{"compound": "cubic AlFe", "space_group": "Pm-3m", "system": "brittle cleavage parallel to the (211) crystallographic plane, cut between atomic planes 1.16 Å apart, with Fe and Al outermost on both sides", "method": "r2SCAN+rVV10 on r2SCAN geometries", "remark": "not checked against measurements", "rigid W_sep (both faces together, unrelaxed) [J/m²]": 6.68, "σ_max of the rigid traction–separation curve (estimated at the r²SCAN peak position) [GPa]": 39.6}